Calculated properties

Crystal & Space group & Case & Functional & Remark & Isotropic hyperfine coupling constant of ⁶⁷Zn [MHz] & b(⁶⁷Zn) (hyperfine convention A∥ = a + 2b) [MHz] \\
\hline
wurtzite ZnO & P63mc & Cu on Zn's site next to F on O's site, charge +1, spin 1/2, about Cs symmetry, nucleus: Zn with 4 O at 1.96 to 1.97 Å, 3.32 Å from the atom with the most spin, mean of 2 alike & PBEsol on HSE06 geometries & the isotropic part lacks core polarization & -1.80 & 0.48 \\